Simulation summary

We ran MACE-MPA-0 (machine-learned potential) on the BaAg2SiSe2Te2(110) surface in Fmm2 (10.9 Å film) and found that its E_surf is 0.19 J/m^2. When the Pt2Ni5(100) surface in C2/m (4.0 Å film) is calculated with HSE06 (remark: doubtful: it includes the strain energy of another functional's geometry), the E_surf is 1.81 J/m^2. We ran PET-OMAD-S (machine-learned potential) on the Sc4N2Se3(010) surface in C2/m (3.7 Å film) and found that its E_surf is 0.80 J/m^2. We ran AM05 on the Mg5Bi(10-10) surface in P-62m (4.8 Å film) (remark: doubtful: it includes the strain energy of another functional's geometry) and found that its E_surf is 0.85 J/m^2. We ran PBEsol on the PdAu2Cu2Zn2(001) surface in C2/m (18.8 Å film) and found that its E_surf is 1.53 J/m^2. We ran PBEsol on the Sr2BiI(11-20) surface in R-3m (9.7 Å film) and found that its E_surf is 0.53 J/m^2. When the ScZrZn2(010) surface in Cmcm (4.7 Å film) is calculated with BEEF-vdW (remark: doubtful: it includes the strain energy of another functional's geometry), the E_surf is 1.38 J/m^2. When the RuRh2(001) surface in I4/mmm (11.3 Å film) is calculated with HSE06 (remark: doubtful: it includes the strain energy of another functional's geometry), the E_surf is 2.50 J/m^2. We ran r2SCAN on the VW3Cr4(110) surface in P4/mmm (10.5 Å film) and found that its E_surf is 3.47 J/m^2. We ran PET-MAD-S 1.6 (machine-learned potential) on the Nb2MoGa2(101) surface in P4/mbm (6.2 Å film) and found that its E_surf is 2.49 J/m^2. When the LaIrRhSb2(100) surface in P4/nmm (6.8 Å film) is calculated with vdW-DF-cx (remark: doubtful: it includes the strain energy of another functional's geometry), the E_surf is 1.32 J/m^2. When the CsRbLa2O4(11-20) surface in P-6m2 (5.6 Å film) is calculated with r²SCAN+D4, the E_surf is 0.86 J/m^2. We ran MEAM (force field) on the (100) surface of Ni3Cu4 in C2/m (12.3 Å film) and found that its E_surf is 1.47 J/m^2. We ran SG4 on the (100) surface of YCoGe2 in Cmcm (6.1 Å film) (remark: doubtful: it includes the strain energy of another functional's geometry) and found that its E_surf is 1.59 J/m^2. When the ScNi5Al4(110) surface in P4/mmm (8.2 Å film) is calculated with LDA (remark: doubtful: it includes the strain energy of another functional's geometry), the E_surf is 1.85 J/m^2. When the RbScGeCl6(11-20) surface in P312 (10.0 Å film) is calculated with r2SCAN, the E_surf is 0.16 J/m^2. We ran PBEsol on the CaSn2Bi2(0001) surface in R-3m (8.9 Å film) and found that its E_surf is 0.35 J/m^2. We ran HISS on the ordered Rb0.5K2.5P(11-20) surface in P3m1 (14.1 Å film) (remark: doubtful: it includes the strain energy of another functional's geometry) and found that its E_surf is 0.26 J/m^2. We ran r2SCAN on the Ag2GeS3(010) surface in Cc (12.1 Å film) and found that its E_surf is 0.36 J/m^2. When the YBiO4(010) surface in C2/c (11.0 Å film) is calculated with r²SCAN+D3(BJ), the E_surf is 1.62 J/m^2. We ran PET-MAD-S 1.6 (machine-learned potential) on the (100) surface of CsNaSb in I4/mmm (10.9 Å film) and found that its E_surf is 0.35 J/m^2. We ran r2SCAN on the (110) surface of Y8Al in I4/mmm (22.1 Å film) and found that its E_surf is 1.05 J/m^2. When the Ti2Mo(001) surface in I4/mmm (4.7 Å film) is calculated with LDA (remark: doubtful: it includes the strain energy of another functional's geometry), the E_surf is 1.70 J/m^2. When the MoVC2(10-10) surface in P-3m1 (9.9 Å film) is calculated with HSE06 (remark: doubtful: it includes the strain energy of another functional's geometry), the E_surf is 2.08 J/m^2.